First-principles data

[harmonic transition-state theory on r2SCAN+rVV10//rev-vdW-DF2] the reaction SiN(C(CH3)(NCH3))(CH3)* → Me-amd* + Si* on Sc/Si-terminated ScSi(010) (axes c < a < b), Me-amd: N,N'-dimethylacetamidinate (remark: the same calculation in rev-vdW-DF2 missed its lab check on barriers; the program warned about an electronic state): base-10 logarithm of the forward reaction rate constant in s⁻¹ at 200 °C = 11.7, base-10 logarithm of the forward reaction rate constant in s⁻¹ at 300 °C = 11.9, base-10 logarithm of the forward reaction rate constant in s⁻¹ at 400 °C = 12.0, base-10 logarithm of the per-site reverse rate constant in s⁻¹ at 300 °C and unit coverages = 0.1
[harmonic transition-state theory on rev-vdW-DF2] the reaction Mo(N(CH3)2)3* → Mo(N(CH3)2)2* + N(CH3)2* on Mo(321) (remark: this method missed its lab check on barriers): base-10 logarithm of the forward reaction rate constant in s⁻¹ at 200 °C = 12.6, base-10 logarithm of the forward reaction rate constant in s⁻¹ at 300 °C = 12.7, base-10 logarithm of the forward reaction rate constant in s⁻¹ at 400 °C = 12.7, base-10 logarithm of the per-site reverse rate constant in s⁻¹ at 300 °C and unit coverages = 0.2
[harmonic transition-state theory on r2SCAN+rVV10//rev-vdW-DF2] the reaction cyclo[CCHCHCHCH]* → cyclo[CCCHCHCH]* + H* on Al-terminated γ-TiAl(110) (remark: the same calculation in rev-vdW-DF2 missed its lab check on barriers; the slab's lower magnetic state isn't used): base-10 logarithm of the forward reaction rate constant in s⁻¹ at 200 °C = 13.0, base-10 logarithm of the forward reaction rate constant in s⁻¹ at 300 °C = 13.1, base-10 logarithm of the forward reaction rate constant in s⁻¹ at 400 °C = 13.1, base-10 logarithm of the per-site reverse rate constant in s⁻¹ at 300 °C and unit coverages = 1.8
[harmonic transition-state theory on r2SCAN+rVV10//rev-vdW-DF2] TiBr₂* + H* reaction yielding TiBr* + HBr* on the Si-terminated (021) face of TiSi₂ in the C49 structure (axis convention a < c < b) (remark: the same calculation in rev-vdW-DF2 missed its lab check on barriers): log10 of the forward rate constant in s⁻¹ at 200 °C, per site at unit coverages = -4.9, log10 of the forward rate constant in s⁻¹ at 300 °C, per site at unit coverages = -1.7, log10 of the forward rate constant in s⁻¹ at 400 °C, per site at unit coverages = 0.5, base-10 logarithm of the per-site reverse rate constant in s⁻¹ at 300 °C and unit coverages = 11.3
[harmonic transition-state theory on r2SCAN+rVV10//rev-vdW-DF2] the reaction CH2C(O)CC(CH)O* → CH2C(O)CCO* + CH* on Ir(211) (remark: the same calculation in rev-vdW-DF2 missed its lab check on barriers): base-10 logarithm of the forward reaction rate constant in s⁻¹ at 200 °C = -0.2, base-10 logarithm of the forward reaction rate constant in s⁻¹ at 300 °C = 2.3, base-10 logarithm of the forward reaction rate constant in s⁻¹ at 400 °C = 4.1, base-10 logarithm of the per-site reverse rate constant in s⁻¹ at 300 °C and unit coverages = 0.7
[harmonic transition-state theory on RPBE//rev-vdW-DF2] surface step Al(CH₃)₂* + TiBr₄* → Al(CH₃)₂Br* + TiBr₃* on the aluminum-terminated (110) face of Al₃Ti (remark: the program warned about an electronic state; further bonds break past the saddle): log10 of the forward rate constant in s⁻¹ at 200 °C, per site at unit coverages = 7.5, log10 of the forward rate constant in s⁻¹ at 300 °C, per site at unit coverages = 8.3, log10 of the forward rate constant in s⁻¹ at 400 °C, per site at unit coverages = 8.9
[harmonic transition-state theory on RPBE//rev-vdW-DF2] *CH₃C(C)C(CH)CH₂ + *O → *CH₃C(C)C(C)CH₂ + *OH on Ru(10-15): log10 of the forward rate constant in s⁻¹ at 200 °C, per site at unit coverages = -2.5, log10 of the forward rate constant in s⁻¹ at 300 °C, per site at unit coverages = 0.2, log10 of the forward rate constant in s⁻¹ at 400 °C, per site at unit coverages = 2.1, base-10 logarithm of the per-site reverse rate constant in s⁻¹ at 300 °C and unit coverages = -3.9
[harmonic transition-state theory on RPBE//rev-vdW-DF2] *CH₃CH(CH)NCHCNC(CH₂)CH₂ + *O → *CH₃CH(C)NCHCNC(CH₂)CH₂ + *OH on Ni(111): log10 of the forward rate constant in s⁻¹ at 200 °C, per site at unit coverages = 0.1, log10 of the forward rate constant in s⁻¹ at 300 °C, per site at unit coverages = 2.4, log10 of the forward rate constant in s⁻¹ at 400 °C, per site at unit coverages = 4.1, base-10 logarithm of the per-site reverse rate constant in s⁻¹ at 300 °C and unit coverages = 2.5
[harmonic transition-state theory on rev-vdW-DF2] surface reaction SiCl₂I* → SiCl₂* + I* on the Si-terminated IrSi(011) surface (axes b < a < c) (remark: this method missed its lab check on barriers): base-10 logarithm of the forward reaction rate constant in s⁻¹ at 200 °C = 10.8, base-10 logarithm of the forward reaction rate constant in s⁻¹ at 300 °C = 11.2, base-10 logarithm of the forward reaction rate constant in s⁻¹ at 400 °C = 11.4, base-10 logarithm of the per-site reverse rate constant in s⁻¹ at 300 °C and unit coverages = 5.5
[harmonic transition-state theory on rev-vdW-DF2] elementary step CO₂* + * → CO* + O* on Rh(211) (remark: this method missed its lab check on barriers): base-10 logarithm of the forward reaction rate constant in s⁻¹ at 200 °C = 6.9, base-10 logarithm of the forward reaction rate constant in s⁻¹ at 300 °C = 8.0, base-10 logarithm of the forward reaction rate constant in s⁻¹ at 400 °C = 8.8, base-10 logarithm of the per-site reverse rate constant in s⁻¹ at 300 °C and unit coverages = 1.3, log10 of the reactive sticking coefficient at 300 °C = -2.5
[harmonic transition-state theory on r2SCAN+rVV10//rev-vdW-DF2] the reaction CHNH* → CNH* + H* on Si-terminated NbSi2(10-12) (remark: the same calculation in rev-vdW-DF2 missed its lab check on barriers): base-10 logarithm of the forward reaction rate constant in s⁻¹ at 200 °C = 2.3, base-10 logarithm of the forward reaction rate constant in s⁻¹ at 300 °C = 4.2, base-10 logarithm of the forward reaction rate constant in s⁻¹ at 400 °C = 5.6, base-10 logarithm of the per-site reverse rate constant in s⁻¹ at 300 °C and unit coverages = 1.6
[harmonic transition-state theory on r2SCAN+rVV10//rev-vdW-DF2] splitting of chemisorbed Ta(CH₃) into adsorbed Ta(CH₂) and a hydrogen adatom on Al-terminated Al₃Ta(110) (remark: the same calculation in rev-vdW-DF2 missed its lab check on barriers; the barrier may be too low, as DFT didn't follow the whole path): base-10 logarithm of the forward reaction rate constant in s⁻¹ at 200 °C = 5.6, base-10 logarithm of the forward reaction rate constant in s⁻¹ at 300 °C = 6.8, base-10 logarithm of the forward reaction rate constant in s⁻¹ at 400 °C = 7.6, base-10 logarithm of the per-site reverse rate constant in s⁻¹ at 300 °C and unit coverages = 10.0
[harmonic transition-state theory on rev-vdW-DF2] decomposition of adsorbed CH₂CCC to adsorbed CH₂C and adsorbed C2 on Ni/Si-terminated NiSi(111) (remark: this method missed its lab check on barriers; the surface itself rearranges; the barrier may be far too high, as the path may not begin at the reactant's lowest pose): base-10 logarithm of the forward reaction rate constant in s⁻¹ at 200 °C = -6.9, base-10 logarithm of the forward reaction rate constant in s⁻¹ at 300 °C = -3.2, base-10 logarithm of the forward reaction rate constant in s⁻¹ at 400 °C = -0.6, base-10 logarithm of the per-site reverse rate constant in s⁻¹ at 300 °C and unit coverages = 1.0
[harmonic transition-state theory on RPBE//rev-vdW-DF2] decomposition of adsorbed CCHCHCCC to adsorbed CCHCHC and adsorbed C2 on Al/Ir-terminated IrAl(110): base-10 logarithm of the forward reaction rate constant in s⁻¹ at 200 °C = -5.3, base-10 logarithm of the forward reaction rate constant in s⁻¹ at 300 °C = -2.1, base-10 logarithm of the forward reaction rate constant in s⁻¹ at 400 °C = 0.1, base-10 logarithm of the per-site reverse rate constant in s⁻¹ at 300 °C and unit coverages = 0.0
[harmonic transition-state theory on optB88-vdW//rev-vdW-DF2] the reaction C2H2* → CHC* + H* on N-terminated ε-TaN(10-11) (remark: the same calculation in rev-vdW-DF2 missed its lab check on barriers): base-10 logarithm of the forward reaction rate constant in s⁻¹ at 200 °C = 1.2, base-10 logarithm of the forward reaction rate constant in s⁻¹ at 300 °C = 3.3, base-10 logarithm of the forward reaction rate constant in s⁻¹ at 400 °C = 4.9, base-10 logarithm of the per-site reverse rate constant in s⁻¹ at 300 °C and unit coverages = 3.0, log10 of the reactive sticking coefficient at 300 °C = 0.0
[harmonic transition-state theory on r2SCAN+rVV10//rev-vdW-DF2] MoSi₂(10-11) surface reaction CHOH* → HCO* + H* (hexagonal crystal structure, Si-terminated slab) (remark: the same calculation in rev-vdW-DF2 missed its lab check on barriers): base-10 logarithm of the forward reaction rate constant in s⁻¹ at 200 °C = 6.4, base-10 logarithm of the forward reaction rate constant in s⁻¹ at 300 °C = 7.4, base-10 logarithm of the forward reaction rate constant in s⁻¹ at 400 °C = 8.1, base-10 logarithm of the per-site reverse rate constant in s⁻¹ at 300 °C and unit coverages = -0.3
[harmonic transition-state theory on optB88-vdW//rev-vdW-DF2] Me-amd loss from adsorbed Al(Me-amd)Cl₂, giving AlCl₂* + Me-amd*, on Al/Sc-terminated Al₃Sc(111), Me-amd: N,N'-dimethylacetamidinate (remark: the same calculation in rev-vdW-DF2 missed its lab check on barriers; a pose with a barely broken bond is lower): base-10 logarithm of the forward reaction rate constant in s⁻¹ at 200 °C = 8.4, base-10 logarithm of the forward reaction rate constant in s⁻¹ at 300 °C = 9.0, base-10 logarithm of the forward reaction rate constant in s⁻¹ at 400 °C = 9.5
[harmonic transition-state theory on RPBE//rev-vdW-DF2] elementary step CH_ads → C_ads + H_ads at the Si-terminated Mo₃Si(110) surface: base-10 logarithm of the forward reaction rate constant in s⁻¹ at 200 °C = -0.7, base-10 logarithm of the forward reaction rate constant in s⁻¹ at 300 °C = 1.8, base-10 logarithm of the forward reaction rate constant in s⁻¹ at 400 °C = 3.5, base-10 logarithm of the per-site reverse rate constant in s⁻¹ at 300 °C and unit coverages = 11.3
[harmonic transition-state theory on RPBE//rev-vdW-DF2] elementary step SiH(CH₃)₂* + * → Si(CH₃)₂* + H* on Cu(111): base-10 logarithm of the forward reaction rate constant in s⁻¹ at 200 °C = 10.4, base-10 logarithm of the forward reaction rate constant in s⁻¹ at 300 °C = 11.0, base-10 logarithm of the forward reaction rate constant in s⁻¹ at 400 °C = 11.4, base-10 logarithm of the per-site reverse rate constant in s⁻¹ at 300 °C and unit coverages = 11.3
[harmonic transition-state theory on optB88-vdW//rev-vdW-DF2] reaction EtCpH* → (EtCp)* + H* on Al-terminated RuAl(100), EtCpH: 1-ethylcyclopentadiene (remark: the same calculation in rev-vdW-DF2 missed its lab check on barriers): base-10 logarithm of the forward reaction rate constant in s⁻¹ at 200 °C = 8.2, base-10 logarithm of the forward reaction rate constant in s⁻¹ at 300 °C = 9.2, base-10 logarithm of the forward reaction rate constant in s⁻¹ at 400 °C = 9.8, base-10 logarithm of the per-site reverse rate constant in s⁻¹ at 300 °C and unit coverages = 6.2, log10 of the reactive sticking coefficient at 300 °C = 0.0
[harmonic transition-state theory on r2SCAN+rVV10//rev-vdW-DF2] reaction Ti(cyclo[CCHCHCHCH])(N(CH3)2)3* → Ti(N(CH3)2)3* + cyclo[CCHCHCHCH]* on N/Ti-terminated TiN(100) (remark: the same calculation in rev-vdW-DF2 missed its lab check on barriers; no saddle, and the path may rise further): base-10 logarithm of the forward reaction rate constant in s⁻¹ at 200 °C = 4.2, base-10 logarithm of the forward reaction rate constant in s⁻¹ at 300 °C = 5.7, base-10 logarithm of the forward reaction rate constant in s⁻¹ at 400 °C = 6.7, base-10 logarithm of the per-site reverse rate constant in s⁻¹ at 300 °C and unit coverages = 12.8
[harmonic transition-state theory on rev-vdW-DF2] chain-breaking step C6* → 2 CCC* on the Si-terminated NiSi₂(111) slab, chain-C6: a chain of bare carbon atoms (remark: this method missed its lab check on barriers; the surface itself rearranges; a much lower path may exist): base-10 logarithm of the forward reaction rate constant in s⁻¹ at 200 °C = -10.8, base-10 logarithm of the forward reaction rate constant in s⁻¹ at 300 °C = -6.3, base-10 logarithm of the forward reaction rate constant in s⁻¹ at 400 °C = -3.1
[harmonic transition-state theory on r2SCAN+rVV10//rev-vdW-DF2] reaction H2O* + O* → 2 OH* on Ru/Si-terminated CsCl-type RuSi(110) (remark: the same calculation in rev-vdW-DF2 missed its lab check on barriers): log10 of the forward rate constant in s⁻¹ at 200 °C, per site at unit coverages = 8.1, log10 of the forward rate constant in s⁻¹ at 300 °C, per site at unit coverages = 8.6, log10 of the forward rate constant in s⁻¹ at 400 °C, per site at unit coverages = 9.0, base-10 logarithm of the per-site reverse rate constant in s⁻¹ at 300 °C and unit coverages = 8.9
[harmonic transition-state theory on r2SCAN+rVV10//rev-vdW-DF2] the reaction CH3NCNCH3* → CH3NCNCH2* + H* on Si-terminated CoSi2(111) (remark: the same calculation in rev-vdW-DF2 missed its lab check on barriers): base-10 logarithm of the forward reaction rate constant in s⁻¹ at 200 °C = -2.8, base-10 logarithm of the forward reaction rate constant in s⁻¹ at 300 °C = -0.1, base-10 logarithm of the forward reaction rate constant in s⁻¹ at 400 °C = 1.9, base-10 logarithm of the per-site reverse rate constant in s⁻¹ at 300 °C and unit coverages = 6.4, log10 of the reactive sticking coefficient at 300 °C = 0.0
[harmonic transition-state theory on r2SCAN+rVV10//rev-vdW-DF2] surface reaction SiHCH₂CHCH₂(a) → CH₂CHCH₂(a) + SiH(a) on Si-terminated MnP-structured RhSi(011) (axes b < a < c) (remark: the same calculation in rev-vdW-DF2 missed its lab check on barriers): base-10 logarithm of the forward reaction rate constant in s⁻¹ at 200 °C = 9.0, base-10 logarithm of the forward reaction rate constant in s⁻¹ at 300 °C = 10.0, base-10 logarithm of the forward reaction rate constant in s⁻¹ at 400 °C = 10.7, base-10 logarithm of the per-site reverse rate constant in s⁻¹ at 300 °C and unit coverages = 11.3
[harmonic transition-state theory on r2SCAN+rVV10//rev-vdW-DF2] reaction cyclo[CH(Si)CHCHCHCH]* → (Cp)* + Si* on Co/Si-terminated CoSi(100) (remark: the same calculation in rev-vdW-DF2 missed its lab check on barriers; the slab's lower magnetic state isn't used): base-10 logarithm of the forward reaction rate constant in s⁻¹ at 200 °C = 9.5, base-10 logarithm of the forward reaction rate constant in s⁻¹ at 300 °C = 10.2, base-10 logarithm of the forward reaction rate constant in s⁻¹ at 400 °C = 10.8, base-10 logarithm of the per-site reverse rate constant in s⁻¹ at 300 °C and unit coverages = 9.4
[harmonic transition-state theory on optB88-vdW//rev-vdW-DF2] Mo(NH₂)I₄* dissociation to Mo(NH)I₄* and H* on the Mo/N termination of β-Mo₂N(001) (remark: the same calculation in rev-vdW-DF2 missed its lab check on barriers): base-10 logarithm of the forward reaction rate constant in s⁻¹ at 200 °C = 2.4, base-10 logarithm of the forward reaction rate constant in s⁻¹ at 300 °C = 4.3, base-10 logarithm of the forward reaction rate constant in s⁻¹ at 400 °C = 5.7
[harmonic transition-state theory on optB88-vdW//rev-vdW-DF2] decomposition step of surface-bound cyclic CCHCH₂CH₂CHCH to cyclic CCHCH₂CHCHCH plus adsorbed H on Co(0001) (remark: the same calculation in rev-vdW-DF2 missed its lab check on barriers): base-10 logarithm of the forward reaction rate constant in s⁻¹ at 200 °C = 10.2, base-10 logarithm of the forward reaction rate constant in s⁻¹ at 300 °C = 10.7, base-10 logarithm of the forward reaction rate constant in s⁻¹ at 400 °C = 11.0, base-10 logarithm of the per-site reverse rate constant in s⁻¹ at 300 °C and unit coverages = 7.8
[harmonic transition-state theory on RPBE//rev-vdW-DF2] elementary step SiHF₃* + * → SiHF₂* + F* on W(110) (remark: it probably has a faster way to split; the saddle is mainly another motion than the bond's breaking; the reactant is unbound in this method, so this means little): base-10 logarithm of the forward reaction rate constant in s⁻¹ at 200 °C = 5.1, base-10 logarithm of the forward reaction rate constant in s⁻¹ at 300 °C = 6.3, base-10 logarithm of the forward reaction rate constant in s⁻¹ at 400 °C = 7.1
[harmonic transition-state theory on rev-vdW-DF2] reaction cyclo[C(CH3)CH2CH2CH2CH2]* → cyclo[C(CH3)CH2CH2CH2CH]* + H* on Si-terminated ZrSi2(021) (axes c < a < b) (remark: this method missed its lab check on barriers): base-10 logarithm of the forward reaction rate constant in s⁻¹ at 200 °C = 0.5, base-10 logarithm of the forward reaction rate constant in s⁻¹ at 300 °C = 2.5, base-10 logarithm of the forward reaction rate constant in s⁻¹ at 400 °C = 4.0, base-10 logarithm of the per-site reverse rate constant in s⁻¹ at 300 °C and unit coverages = 2.1
[harmonic transition-state theory on RPBE//rev-vdW-DF2] dissociation of adsorbed SiClF₂ into adsorbed SiF₂ and an adsorbed Cl atom on Ni-terminated δ-Ni₂Si(100) (axes b < a < c): base-10 logarithm of the forward reaction rate constant in s⁻¹ at 200 °C = 8.1, base-10 logarithm of the forward reaction rate constant in s⁻¹ at 300 °C = 9.0, base-10 logarithm of the forward reaction rate constant in s⁻¹ at 400 °C = 9.5, base-10 logarithm of the per-site reverse rate constant in s⁻¹ at 300 °C and unit coverages = 10.4
[harmonic transition-state theory on r2SCAN+rVV10//rev-vdW-DF2] splitting of chemisorbed MoOCl₄ into adsorbed MoOCl₃ and a chlorine adatom on Si-terminated Mo₅Si₃(110) (remark: the same calculation in rev-vdW-DF2 missed its lab check on barriers; it probably has a faster way to split): base-10 logarithm of the forward reaction rate constant in s⁻¹ at 200 °C = 11.7, base-10 logarithm of the forward reaction rate constant in s⁻¹ at 300 °C = 11.9, base-10 logarithm of the forward reaction rate constant in s⁻¹ at 400 °C = 12.1, log10 of the reactive sticking coefficient at 300 °C = 0.0